Computed values

[DFT-PBEsol] Si(100)-(2×1) with 0.5 ML OH and 0.5 ML H (one of each on every dimer, OH all on one side of the row), band of the N-C stretch of CH2 bonded to C and N (mixed with the N-C stretch of CH3 bonded to N; the higher in wavenumber of 2 such; 2 modes per cell) at the reacting site after the step O-H* + Hf(NEtMe)4 → O-Hf(NEtMe)3* + HNEtMe, 1.2 nm² cell (remark: not checked against measurements; the product may have lower forms): IR intensity per cell with the field normal to the surface = 28 km/mol
[DFT-PBEsol] clean Si0.25Ge0.75(001)-2×1, band of the rock of SiH2 bonded to C and Si (mixed with the motion of the slab's own bonds; one mode per cell) at the reacting site after the step SiH3CH3(g) → SiH2CH3* + H* (at the two atoms of one dimer (bare Si and bare Si)), 2.5 nm² cell (remark: not checked against measurements; the product may have lower forms): IR intensity per cell with the field normal to the surface = 0.2 km/mol
[rev-vdW-DF2] β-Si3N4(0001) (NH2: 6.0 nm⁻², NH: 6.0 nm⁻²), band of the antisymmetric Si-N stretch of N bonded to Hf and two Si (one mode per cell) at the reacting site before the step N-HfCl3* + N2H4 → N-HfCl2(NHNH2)* + HCl (earlier: HfCl4 binds at N-H and loses Cl as HCl), 1.5 nm² cell (remark: not checked against measurements): IR intensity per cell with the field normal to the surface = 56 km/mol
[r2SCAN+rVV10] HfO2(-111) (monoclinic, hydroxylated, terminal OH 2.3/nm², bridging OH 2.3/nm²), band of the bend of OH bonded to Al and Hf (mixed with the Al-C stretch of CH2 bonded to Al and C; the lower in wavenumber of 2 such; one mode per cell) at the reacting site after the step O-H* + AlEt3 → O-AlEt2* + C2H6, 1.3 nm² cell (remark: not checked against measurements; the product may have lower forms): IR intensity per cell with the field normal to the surface = 0.2 km/mol
[rev-vdW-DF2] InGaZnO4 (amorphous, surface OH: 6.9 nm⁻²), band of the bend of OH bonded to Ga (2 modes per cell) at the reacting site before the step O-H* + O-SiH2(NHtBu)* → (O)2SiH2* + tBuNH2 (earlier: SiH2(NHtBu)2 binds at O-H and loses NHtBu as tBuNH2), 1.2 nm² cell (remark: not checked against measurements; one small patch, and a learned potential made the glass): IR intensity per cell with the field normal to the surface = 5.3 km/mol
[r2SCAN+rVV10] α-cristobalite SiO2(101) with 4.9 single silanols per nm², band of the C-C stretch of CH3 bonded to C (one mode per cell) at the reacting site after the step O-MoCl4* + AlEt3 → O-MoEtCl3* + AlEt2Cl (earlier: MoCl5 binds at O-H and loses Cl as HCl), 1.6 nm² cell (remark: not checked against measurements; the product may have lower forms): IR intensity per cell with the field normal to the surface = 5.1 km/mol
[r2SCAN+rVV10] Mo(110), with half a layer of O in threefold hollows (2×1), band of the up-and-down vibration of H bonded to three Mo (mixed with the in-plane vibration of H bonded to three Mo; 2 modes per cell) at the reacting site after the step H2 → H* + H* (H2 dissociates at a bond to H), 1.1 nm² cell (remark: not checked against measurements; the product may have lower forms): IR intensity per cell with the field normal to the surface = 3.1 km/mol
[rev-vdW-DF2] hydroxyl-terminated α-Al2O3(0001) (15.3 μ-OH/nm²), band of the bend of OH bonded to two Al (the 3rd highest in wavenumber of 3 such; one mode per cell) at the reacting site before the step O-H* + SiPh(OMe)3 → O-SiPh(OMe)2* + MeOH, 1.4 nm² cell (remark: not checked against measurements; less sure, as it couples to atoms that were held): IR intensity per cell with the field normal to the surface = 5.9 km/mol
[rev-vdW-DF2] bare Ir(111), band of the Ir-C stretch of CH3 bonded to Ir (one mode per cell) at the reacting site before the step Me* → CH2* + H* (earlier: Me is adsorbed alone), 1.0 nm² cell (remark: not checked against measurements): IR intensity per cell with the field normal to the surface = 0.1 km/mol
[rev-vdW-DF2] p(2×2) asymmetric-dimer phase of bare Ge(100), band of the symmetric N-C stretch of CH3 bonded to N (one mode per cell) at the reacting site after the step SiMe3(NMe2) → SiMe3* + NMe2*, 1.3 nm² cell (remark: not checked against measurements; the product may have lower forms): IR intensity per cell with the field normal to the surface = 13 km/mol
[DFT-PBEsol] OH/4H-SiC(0001) (1 ML, Si on-top sites), band of the Si-O stretch of OH bonded to Si (mixed with the bend of OH bonded to Si; motion of the slab's own bonds; 9 modes per cell) at the reacting site after the step O-H* + HfCl4 → O-HfCl3* + HCl, 1.0 nm² cell (remark: not checked against measurements; an idealized termination; the product may have lower forms; rough, from few k-points): I_IR per cell (in-plane, x + y) = 360 km/mol
[DFT-PBEsol] bare Ru(0001), band of the bend of CH bonded to two C and Ru (the 6th highest in wavenumber of 7 such; 3 modes per cell) at the reacting site after the step C5H5* → C5H4* + H* (earlier: Cp is adsorbed alone), 1.0 nm² cell (remark: not checked against measurements; the product may have lower forms): IR intensity per cell with the field normal to the surface = 21 km/mol